Computed values

Formula  Space group  System  Theory  Remark  Surface energy γ [J/m2]  expt.
NiCoSi₄  Pmmn, #59  (100)-oriented surface, 5.7 Å thick  PBEsol  -  1.86  -
ZnPtZr₂  P4mm, #99  (110)-oriented surface, 7.1 Å thick  PBEsol  -  1.64  -
WNb₂CN₂  Amm2, #38  (010)-oriented surface, 8.9 Å thick  PET-OMat-S (machine-learned potential)  -  2.77  -
columbite-type tin dioxide  -  (100)-oriented surface, 7.1 Å thick  PBEsol  -  1.69  -
FeNi  R-3m, #166  (10-11)-oriented surface, 8.5 Å thick  EAM (force field)  -  1.74  -
SiO₂ (silica)  Cc, #9  (010)-oriented surface, 4.4 Å thick  non-SCC DFTB (tight binding)  -  0.70  SiO2 (amorphous, fused silica): mean surface energy 0.3 J/m² (approximate, solid-vapour)
SnPbS₂  Pmc2₁, #26  (110)-oriented surface, 14.8 Å thick  MACE-MPA-0 (machine-learned potential)  -  0.21  -
Cr₂MoGe₆  C222, #21  (001)-oriented surface, 20.0 Å thick  SevenNet-0 (machine-learned potential)  -  0.91  -
HfSiO₄ (hafnium silicate)  P6₃mc, #186  (10-10)-oriented surface, 5.1 Å thick  PBEsol  -  0.44  -
TiLaGe₂  Cmcm, #63  (001)-oriented surface, 4.1 Å thick  r2SCAN  doubtful: it includes the strain energy of another functional's geometry  1.33  -
AlInSb₂  P3m1, #156  (11-20)-oriented surface, 8.9 Å thick  r2SCAN  -  0.45  -
Al₃PAs₂  P3m1, #156  (11-20)-oriented surface, 5.9 Å thick  r2SCAN+D3(BJ)  doubtful: it includes the strain energy of another functional's geometry  1.11  -
rocksalt zirconium nitride  -  (001)-oriented surface, 11.4 Å thick  r2SCAN  -  1.58  -
CSi₄  C2/m, #12  (010)-oriented surface, 5.2 Å thick  MACE-MPA-0 (machine-learned potential)  -  1.03  -
AgLiCl₂  P4/mmm, #123  (110)-oriented surface, 13.3 Å thick  PBEsol  -  0.15  -
double perovskite cesium sodium indium chloride  -  (110)-oriented surface, 14.8 Å thick  r2SCAN  -  0.24  -
ZnMg  C2/m, #12  (001)-oriented surface, 18.4 Å thick  PBE  -  0.73  -
MnP-type ZrTe  Pnma  (100) surface, 3.7 Å film  PET-MAD-S 1.6 (machine-learned potential)  -  1.28  -
CuBiSeO  P4/nmm, #129  (100)-oriented surface, 3.9 Å thick  PET-OMAD-S (machine-learned potential)  -  0.46  -
CdTe (cadmium telluride)  -  (110)-oriented surface, 4.6 Å thick  PBEsol  -  0.24  -
ZnLi₂  R3m, #160  (11-20)-oriented surface, 8.5 Å thick  PBE  -  0.46  -
MoSBr  F-43m, #216  (001)-oriented surface, 15.1 Å thick  PET-OMat-S (machine-learned potential)  -  0.24  -
Al₂NiMn  P4/mmm, #123  (110)-oriented surface, 3.9 Å thick  PBE  doubtful: it includes the strain energy of another functional's geometry  1.75  -
TiAl (titanium aluminide)  Pmmm, #47  (110)-oriented surface, 9.5 Å thick  LDA  doubtful: it includes the strain energy of another functional's geometry  1.66  -